the reaction MoCp(CO)2(NO)(g) + 11 N2O(g) → Mo(s) + 7 CO2(g) + 5/2 H2(g) + 23/2 N2(g) by optB88-vdW//rev-vdW-DF2 (remark: this method missed its lab check, putting depositions too far uphill) -> ΔE_el for the reaction -27.76 eV, ΔG at 200 °C with each gas at 1 bar -34.57 eV, ΔG at 300 °C with each gas at 1 bar -35.80 eV, ΔG at 400 °C with each gas at 1 bar -37.05 eV
decomposition of surface-bound SiF2I to SiFI* and F* on Ru/Si-terminated CsCl-type RuSi (110) by optB88-vdW//rev-vdW-DF2 (remark: the same calculation in rev-vdW-DF2 missed its lab check) -> barrier height from the adsorbed reactant to the transition state 1.14 eV
gaseous TaHCl3⁻, triplet, anion of: trichlorohydridotantalum by ωB97M-V//ωB97X-D3(BJ) (remark: the singlet is spin-contaminated, so the true gap is probably about twice this) -> singlet–triplet splitting ΔE_ST (singlet minus triplet, no ZPE) 0.29 eV
α-quartz SiO2(0001) (9.7 geminal silanols per nm²) with adsorbed N2O, associative (non-dissociative) adsorption at 0.70 nm⁻² by r²SCAN+rVV10 -> min. nonbonded d(O···Si), O in adsorbate, Si in surface 3.30 Å, largest change in N–O bond distance upon adsorption 0.003 Å, largest adsorption-induced change in N-N bond length -0.002 Å